Simulation summary

## amorphous InGaZnO_x (In/Ga/Zn molar ratio 4/1/1), O atom (neighbours In at 2.06 Å (which has 5 O), In at 2.09 Å (5 O), In at 2.11 Å (5 O)), sample 1, generated by quenching, no defect introduced, smeared by 1 eV, energy axis anchored to the peak position measured for ZnO
r2SCAN with half a core hole results
remark: not checked against measurements; a learned potential made the glass
oxygen K-edge photoabsorption cross section at peak 1 of 3: 0.85 Mb
O K-edge XAS peak cross-section (peak 2 of 3): 0.86 Mb
oxygen K-edge X-ray absorption cross section at peak 3 of 3: 0.50 Mb

## amorphous-phase InGaZnO4, O atom (of a hydroxyl; neighbours Zn at 1.94 Å (which has 4 O), In at 2.09 Å (5 O); H at 0.972 Å; 0.97 Å from the defect) at interstitial H (charge +1; as a hydroxyl; nearest metals In at 2.6 Å, Ga at 2.7 Å, Zn at 2.7 Å, Zn at 2.8 Å and Ga at 3.0 Å), 1 eV smearing, energy calibration from the experimental ZnO peak position
r2SCAN with a full core hole results
remark: not checked against measurements; a learned potential made the glass
cross-section at the top of the only O K-edge NEXAFS peak: 1.06 Mb